DFT results

We ran r2SCAN with HSE06 band edges on a K_Ba center in BaAgSeF (#129) and found that its acceptor ionization energy (0/-1) is 0.07 eV and its (0/-1) level's depth below the conduction band minimum is 2.19 eV.

When an Ag_i center in chalcopyrite AgAlSe2 is calculated with r2SCAN with HSE06 band edges, the (+1/0) level relative to the valence band maximum is 2.27 eV and the donor ionization energy (+1/0) is 0.03 eV.

When N vacancy in Ba3Ir(CN)3 (P63/m) is calculated with HSE06, the (+1/0) level relative to the valence band maximum is 0.68 eV, the donor ionization energy (+1/0) is 0.46 eV, the acceptor ionization energy (0/-1) is 0.94 eV and the (0/-1) level's depth below the conduction band minimum is 0.19 eV.

We ran HSE06 on a La_Ba center in BaYAgSe3 (#63) and found that its (+1/0) level relative to the valence band maximum is 2.03 eV and its donor ionization energy (+1/0) is 0.04 eV.

We ran HSE06 on a V_Te center in CdTe (#181) (remark: further charges may be stable) and found that its (+2/+1) level relative to the valence band maximum is 0.90 eV, its (+2/+1) level's depth below the conduction band minimum is 0.01 eV, its (+1/0) level relative to the valence band maximum is 0.92 eV and its donor ionization energy (+1/0) is 0.00 eV.

We ran HSE06 on Se on P's site in CdP2 (Pna21) (site 4a at 0.01 0.73 0.15) (remark: further charges may be stable) and found that its (+1/-1) level relative to the valence band maximum is 1.53 eV and its (+1/-1) level's depth below the conduction band minimum is 0.59 eV.

When the (C_O + Cu_i) complex in alpha-quartz SiO2 is calculated with HSE06 (remark: C_O–Cu_i(+3) may not be converged; the host may rearrange around C_O–Cu_i(+3)), the (+3/+2) level relative to the valence band maximum is 0.44 eV and the (+3/+2) level's depth below the conduction band minimum is 7.34 eV.

When La on Hf's site next to Ta on Hf's site in HfO2 (Pca21) is calculated with PBE0, the (+1/0) level relative to the valence band maximum is 0.97 eV, the acceptor ionization energy (0/-1) is 5.19 eV and the (-1/-3) level relative to the valence band maximum is 5.66 eV.